Computed values

Cu2CdSnTe2S2 (Fmm2), F_S, growth conditions most conducive to defect formation by r2SCAN+rVV10 with HSE06 band edges (remark: further charges may be stable) -> E_f(q = +1, E_F = E_VBM) 1.00 eV, E_f(q = -1, E_F = E_VBM) 1.59 eV